Calculated properties

CsMg4P3 (P4/mmm), lattice parameters set to CsMg4As3 values
functional: r2SCAN
lowest zone-centre optic mode frequency (negative when imaginary): 26.89 cm^-1
orientationally averaged electronic relative permittivity ε_r,∞: 5.692
mean long-wavelength refractive index: 2.386

CMo2Si2Sr (P4/mmm)
functional: LAK
mean atomic volume: 16.9 Å³ per atom

PtRb2Se2 (Immm)
functional: SevenNet-l3i5 (machine-learned potential)
mean atomic volume: 30.6 Å³ per atom

LaO4Sb (C2/c)
functional: r2SCAN
ΔE_f: -2.54 eV per atom

CScSnZr (P-3m1)
functional: HSE06
ΔE_f: -0.88 eV per atom

Ru2SiV (P4/mmm)
functional: r2SCAN
D_calc: 9.138 g/cc
average nearest-neighbor distance: 2.526 angstrom
length of lattice vector a: 2.919 angstrom
c-axis length: 5.998 angstrom
mean distance between the vanadium site and the 12 closest atoms: 2.709 angstrom

Ge2SiSn3 (P3m1)
functional: PBEsol+D3(BJ)
ΔE_f: 0.07 eV per atom

I6In2LuRb (R3)
functional: PBEsol
hole eff. mass (directional harmonic avg.): 0.680 m_0
polycrystalline shear modulus in the Voigt-Reuss-Hill approximation: 2.08 GPa
VRH Young's modulus: 5.91 GPa
C11: 16.41 GPa
C12: 14.28 GPa

Cd2MgZnS2Se2 (Pm)
functional: r²SCAN+D3(BJ)
hole eff. mass (directional harmonic avg.): 0.411 m_0
maximum zone-centre phonon frequency ω_max of the modelled cell: 342.2 cm^-1
CdZnSSe–CdMgSSe mixing energy (Pm endmembers as reference): -9.973 meV per atom

GaAlPN (Pmm2)
functional: r2SCAN
ΔE_f: -0.63 eV per atom

Ca3PbSe6Sn2 (C2/m)
functional: LDA
remark: doubtful: it includes the strain energy of another functional's geometry
ΔE_f: -1.26 eV per atom

HfScZr2 (P4/mmm)
functional: mBEEF
mean density of states in a window of roughly ±0.2 eV centred on E_F: 1.423 states/eV per atom
average electron speed at the Fermi level: 3.238 10⁵ m/s